First-principles data

r²SCAN+rVV10 run on C17H8Br2O3 (C2/c, no. 15) finished: nearest neighbours (C–H) = 1.08 Å, nearest neighbours (C–O) = 1.23 Å, nearest neighbours (C–C) = 1.37 Å, nearest neighbours (C–Br) = 1.90 Å
r²SCAN+rVV10 run on PS5Cl (P1, no. 1) finished: nearest neighbours (P–S) = 1.92 Å, nearest neighbours (S–S) = 2.04 Å, nearest neighbours (P–Cl) = 2.05 Å
r²SCAN run on V6Mn5Ru (Immm, no. 71) finished: nearest neighbours (V–Mn) = 2.58 Å, nearest neighbours (V–Ru) = 2.59 Å
r²SCAN run on Sc3AgO (Pm-3m, no. 221) finished: nearest neighbours (Sc–O) = 2.19 Å, nearest neighbours (Sc–Ag) = 3.10 Å
r²SCAN run on D019 ZrNi3 finished: nearest neighbours (Ni–Ni) = 2.45 Å, nearest neighbours (Zr–Ni) = 2.64 Å
r²SCAN+U+rVV10 run on CsTlCoCl6 (C2) finished: nearest neighbours (Co–Cl) = 2.45 Å, nearest neighbours (Tl–Cl) = 2.60 Å, nearest neighbours (Cs–Cl) = 3.42 Å
r²SCAN run on LaY3 (R-3m, no. 166) finished: nearest neighbours (Y–Y) = 3.63 Å, nearest neighbours (La–Y) = 3.65 Å
r²SCAN run on NaLi3Pa2Se6 (C2/m, no. 12) finished: nearest neighbours (Li–Se) = 2.68 Å, nearest neighbours (Pa–Se) = 2.71 Å, nearest neighbours (Na–Se) = 2.97 Å
r²SCAN run on Hf2IrCu (Fm-3m, no. 225) finished: nearest neighbours (Hf–Cu) = 2.81 Å, nearest neighbours (Hf–Ir) = 2.81 Å
r²SCAN run on Ba2Ni2Zn7 (P-1, no. 2) finished: nearest neighbours (Ni–Zn) = 2.32 Å, nearest neighbours (Ba–Zn) = 3.22 Å
r²SCAN+rVV10 run on KSnCl3 (Pnma, no. 62) finished: nearest neighbours (Sn–Cl) = 2.49 Å, nearest neighbours (K–Cl) = 3.16 Å
r²SCAN run on KGdBeS3 (Cmcm, no. 63) finished: nearest neighbours (Be–S) = 2.07 Å, nearest neighbours (Gd–S) = 2.74 Å, nearest neighbours (K–S) = 3.25 Å
r²SCAN run on LaZnAl (Imma, no. 74) finished: nearest neighbours (Zn–Zn) = 2.82 Å, nearest neighbours (Zn–Al) = 2.84 Å, nearest neighbours (La–Al) = 3.29 Å
r²SCAN run on InGa4Sn2 (C2/c, no. 15) finished: nearest neighbours (Ga–Ga) = 2.50 Å, nearest neighbours (Ga–Sn) = 2.72 Å, nearest neighbours (In–Ga) = 2.76 Å
r²SCAN run on TlNiPuS3 (Cmcm, no. 63) finished: nearest neighbours (Ni–S) = 2.26 Å, nearest neighbours (Pu–S) = 2.69 Å, nearest neighbours (Tl–S) = 3.29 Å
r²SCAN run on Hf8In (I4/mmm, no. 139) finished: nearest neighbours (Hf–Hf) = 3.09 Å, nearest neighbours (Hf–In) = 3.16 Å
r²SCAN run on Ca4AgIn3 (P4/mmm) finished: nearest neighbours (Ca–Ag) = 3.23 Å, nearest neighbours (Ca–In) = 3.30 Å
r²SCAN run on PuNi4Au (F-43m) finished: nearest neighbours (Ni–Ni) = 2.44 Å, nearest neighbours (Ni–Au) = 2.88 Å, nearest neighbours (Pu–Ni) = 2.88 Å
r²SCAN run on Zr2Mn4Ga3C3 (C2/c) finished: nearest neighbours (Mn–C) = 1.97 Å, nearest neighbours (Zr–C) = 2.27 Å, nearest neighbours (Ga–Ga) = 2.61 Å
r²SCAN run on Y6C3Se2 (C2/m, no. 12) finished: nearest neighbours (Y–C) = 2.48 Å, nearest neighbours (Y–Se) = 2.91 Å
r²SCAN run on Sr5CaAl2O8F2 (Fmm2) finished: nearest neighbours (Al–O) = 1.77 Å, nearest neighbours (Ca–O) = 2.35 Å, nearest neighbours (Ca–F) = 2.43 Å, nearest neighbours (Sr–O) = 2.44 Å
r²SCAN run on ScIrPdGa (F-43m, no. 216) finished: nearest neighbours (Ir–Ga) = 2.72 Å, nearest neighbours (Sc–Ir) = 2.72 Å, nearest neighbours (Sc–Pd) = 2.72 Å
r²SCAN run on Ti3NbMo (C2/m, no. 12) finished: nearest neighbours (Nb–Mo) = 2.68 Å, nearest neighbours (Ti–Mo) = 2.68 Å, nearest neighbours (Ti–Ti) = 2.84 Å
r²SCAN+rVV10 run on CaAgPuCl6 (P-31c, no. 163) finished: nearest neighbours (Ca–Cl) = 2.72 Å, nearest neighbours (Pu–Cl) = 2.72 Å, nearest neighbours (Ag–Cl) = 2.76 Å